Calculated properties

When manganese substituted for silicon at the (110) twin boundary in MnP-structured NiSi (solute coverage of 1.47 nm⁻²) is calculated with DFT-r2SCAN, the min. Mn-Si interatomic distance, d_min is 2.45 angstrom, the min. Mn-Ni interatomic distance, d_min is 2.46 angstrom, the Mn solute Bader net charge is 0.72 e, the additional expansion perpendicular to the boundary plane vs. the clean boundary is 0.00 angstrom and the Mn impurity moment is 3.70 μ_B.